First-principles data

- triclinic Li$_{3}$Nb$_{4}$O$_{12}$ (P1): r2SCAN second-order elastic constant C$_{11}$ 163 GPa, second-order elastic constant C$_{12}$ 50.7 GPa, second-order elastic constant C$_{13}$ 69.8 GPa, second-order elastic constant C$_{22}$ 158 GPa, second-order elastic constant C$_{23}$ 55.4 GPa, second-order elastic constant C$_{33}$ 213 GPa
- CaIrSi2 (Cmcm): r2SCAN Ir–Si nearest-neighbor distance 2.43 Å, Ca–Ir nearest-neighbor distance 2.95 Å